Computed values

crystal  symmetry  case  method  remark  result
MgBiS2Br  C2/m, No. 12  (100) face, 18.9-Å-thick slab  HSE06  -  calculated lowest direct bandgap 2.096 eV
V2Ru3Ir3  Pm, No. 6  neutral vanadium-on-ruthenium antisite defect (site 1 of 3), periodic cell with 32 atoms  r2SCAN  -  DOS within ~0.4 eV of EF 0.855 states/eV per atom
Zr6PdTe2  P-62m  -  PBEsol  -  bulk modulus 126 GPa
Ta2RhC  R-3m  neutral Ta vacancy, 28-atom cell  r2SCAN  -  DOS within ~0.4 eV of EF 0.529 states/eV per atom
ZrWN2  P-6m2  H substituting for N (next to 2 W and 3 Zr), 1 in 16  HSE06  -  substitution energy 0.81 eV
MgAuCu2  I4/mmm, No. 139  palladium on the gold site (Pd_Au), 20% Pd doping  PBEsol  -  DOS within ~0.4 eV of EF 0.302 states/eV per atom
HfTi3C2Si2  Pm, No. 6  -  rev-vdW-DF2  -  DOS within ~0.4 eV of EF 0.456 states/eV per atom
CdZn4S2Te3  Cm, No. 8  (010) face, 8.3-Å-thick slab  WC  -  ionization energy 5.56 eV
Ga8Te3Se5  Pm, No. 6  neutral tellurium self-interstitial (Te_i), periodic cell with 32 atoms  r2SCAN+D3(BJ)  -  calculated largest energy gap near the Fermi level 0.837 eV; calculated gap between the highest occupied and lowest unoccupied levels 0.837 eV
YScO4  Cm, No. 8  (010) face, 7.1-Å-thick slab  vdW-DF3-opt1  -  calculated lowest direct bandgap 2.687 eV
TiSnS3Se  P3m1, No. 156  neutral oxygen interstitial (O_i), 36-atom host supercell, chemical potentials taken from the elemental phases  r2SCAN+rVV10  doubtful: it includes the strain energy of another functional's geometry  defect formation energy -1.02 eV
CdAuSn  F-43m  -  r2SCAN  -  cell length a 6.557 Å; ρ 10.09 g/cc; average nearest-neighbor distance ⟨dNN⟩ 2.839 Å; average distance d_avg from Sn to the 4 nearest atoms 2.839 Å